Lu2MoFe3 (space group P6_3/mmc, No. 194) by DFT-r2SCAN -> compression modulus 105 GPa
SiF4 (space group I-43m), (411) surface by r2SCAN+rVV10 -> E_surf 0.13 J/m²